Calculated properties

Within rVV10, a tin-for-molybdenum substitution (Sn$_\text{Mo}$) in alpha-MoTe$_2$ (1 in every 8 substituted) is found to have a calculated gap between the highest occupied and lowest unoccupied levels of 0.000 eV.
Within hybrid DFT (HSE06), a 2D form of ZrSnS$_4$ is found to have a calculated band gap of 1.19 eV.
Within MACE-MPA-0 (machine-learned potential), NbMnCoGa [F-43m] is found to have a bulk modulus B$_0$ of 175 GPa.
Within DFT (r2SCAN), a neutral silicon monovacancy (V$_\text{Si}$) (site 4 of 7) in PdNi$_7$GeSi$_7$ [Pm, monoclinic] (32-atom host supercell) is found to have an average displacement of first-nearest-neighbor atoms away from the defect site of -0.011 Å and a max. displacement of host atoms of 0.117 Å.
Within SG4, the (100) surface of NiBi4 [P4/nbm] (6.5 Å film) is found to have a work function Φ of 3.77 eV.
An indium-for-niobium substitution (In$_\text{Nb}$) in NbPt$_2$ [Immm, orthorhombic] (1 in every 9 substituted) was studied in DFT (r2SCAN), where its electronic density of states near the Fermi level (within about 0.4 eV) equals 0.563 states/eV per atom.
RuIr2NiAl4 [P4mm] was studied in r2SCAN+rVV10, where its electronic density of states near the Fermi level (within about 0.2 eV) equals 0.205 states/eV per atom.
Within DFT-PBEsol, the (010) surface of P$_4$N$_6$O [Pnnm, orthorhombic] (film thickness 3.4 Å) is found to have an electron affinity χ of 5.18 eV.
Within hybrid DFT (HSE06), the (001) surface of Cs$_2$MoO$_2$S$_2$ [C2/c, monoclinic] (film thickness 4.4 Å) is found to have a calculated smallest valence-to-conduction band gap at the same k-point of 3.647 eV.
Mg$_3$Au$_2$In [Pmc2$_1$, orthorhombic] was studied in DFT (r2SCAN), where its mean atomic volume equals 19.6 Å³ per atom.
Within DFT (r2SCAN), the (110) surface of Nb2Sn3 [Cmce] (11.2 Å film) is found to have a work function Φ of 4.48 eV.
Within DFT (r2SCAN), MgCd$_3$Te$_3$Se [R3m, rhombohedral] is found to have a formation energy per atom of -0.74 eV/atom.
A 2D form of Ca$_2$PbI$_6$ [P$\bar{3}$1m, trigonal] (thickness of 2 layers) was studied in HSE06+D3, where its nearest-neighbor distance averaged over all atoms equals 3.158 Å, its thickness d from the bottommost to the topmost atom equals 10.70 Å and its average interlayer spacing equals 7.149 Å.
Fe6Co2Pt [Immm] was studied in PBEsol+DMFT, where its max. long-lived d moment (PM state) equals 2.190 μ_B and its instantaneous d-shell moment (maximum over sites) equals 2.561 μ_B.
BaScAuSe$_3$ [P2$_1$/m, monoclinic] was studied in TASK, where its electron effective mass m* equals 0.65 m0.
Y$_2$Au$_2$Bi [P4/mbm, tetragonal] was studied in PET-OMat-S (machine-learned potential), where its lowest q = 0 optical phonon frequency ν$_{opt}$ (minus sign if imaginary) equals 39.31 cm⁻¹.
The (010) surface of FrSeO$_2$F [P2$_1$/m, monoclinic] (film thickness 16.5 Å) was studied in DFT-PBEsol (remark: doubtful: the cell isn't fully relaxed), where its electron affinity χ equals 3.31 eV.
Within PET-OMAD-S (machine-learned potential), TaRuRhGa [I$\bar{4}$m2, tetragonal] (remark: without LO-TO splitting) is found to have an ω$_{max}$(Γ) of 216 cm⁻¹.
Ca$_2$PtAl$_3$ [R$\bar{3}$m, rhombohedral] was studied in rev-vdW-DF2, where its electronic density of states near the Fermi level (within about 0.4 eV) equals 0.461 states/eV per atom.
The (010) surface of VTaO$_4$ [P2$_1$/c, monoclinic] (film thickness 9.4 Å) was studied in hybrid DFT (HSE06), where its largest atomic spin magnetic moment equals 1.664 μ_B.
Within BLYP, the (110) surface of Co3Si [Cmcm] (14.2 Å film) is found to have a magnetic moment per atom of 0.77 μ_B/atom.
A neutral cesium self-interstitial (Cs$_\text{i}$) in Cs$_2$PdCuCl$_6$ [I4/mmm, tetragonal] (30-atom cell, μ$_i$ = μ$_i$(pure element)) was studied in DFT (r2SCAN), where its defect formation enthalpy ΔH$_f$ equals 0.21 eV.
The (110) surface of MgPtAs [F$\bar{4}$3m, cubic] (film thickness 8.6 Å) was studied in hybrid DFT (HSE06) (remark: doubtful: it includes the strain energy of another functional's geometry), where its surface energy σ equals 0.89 J/m².
The (001) surface of UAs [Fm-3m] (8.5 Å film) was studied in DFT-PBEsol, where its electronic density of states near the Fermi level (within about 0.2 eV) equals 2.981 states/eV per atom, its spin polarisation of the electronic states near the Fermi level equals 79.81 % and its largest atomic spin magnetic moment equals 1.970 μ_B.
Within hybrid DFT (HSE06), a tin-for-zirconium substitution (Sn$_\text{Zr}$) in Pb$_3$Zr$_2$TiO$_9$ [Cm, monoclinic] (1 in every 6 substituted) is found to have a calculated widest gap in the density of states around E$_F$ of 3.776 eV and a calculated gap between the highest occupied and lowest unoccupied levels of 3.776 eV.
HfTaSe [P4/nmm, tetragonal] was studied in HSE06+D3(BJ), where its calculated band gap equals 0.00 eV.
A neutral Nb vacancy in Nb2Co3Cu [R-3m] (24-atom cell) was studied in OFR2, where its electronic density of states near the Fermi level (within about 0.4 eV) equals 1.237 states/eV per atom, its spin polarisation of the electronic states near the Fermi level equals -12.84 %, its net spin magnetization integrated over the cell equals 11.39 μ_B and its largest atomic spin magnetic moment equals 0.958 μ_B.
The (010) surface of Sr$_2$Ni$_2$As$_2$N [C2/m, monoclinic] (film thickness 7.9 Å) was studied in DFT (r2SCAN), where its electronic density of states near the Fermi level (within about 0.2 eV) equals 0.415 states/eV per atom.
La6Ag6BiSb5 [P321] (middle pair) was studied in DFT-PBEsol, where its defect–defect interaction energy (negative if attractive) equals -0.015 eV.
Within r2SCAN+SOC, a neutral scandium antisite on the hafnium site (Sc$_\text{Hf}$) (next to 4 Ti and 8 Zr) in ScHf$_2$Zr$_4$Ti [P4/mmm, tetragonal] (32-atom host supercell) is found to have an electronic density of states near the Fermi level (within about 0.4 eV) of 1.394 states/eV per atom.
Within hybrid DFT (HSE06), a neutral oxygen monovacancy (V$_\text{O}$) (next to 3 Pd) in a sheet of Pd$_2$GeO$_6$ (27-atom cell, μ$_i$ = μ$_i$(pure element)) is found to have a defect formation enthalpy ΔH$_f$ of 1.65 eV.
A neutral Rh vacancy (5-fold site) in Ca2Rh3PtSn4 [P-4m2] (30-atom cell, from the pure elements) was studied in BEEF-vdW (remark: doubtful: it includes the strain energy of another functional's geometry), where its defect formation enthalpy ΔH$_f$ equals 0.79 eV.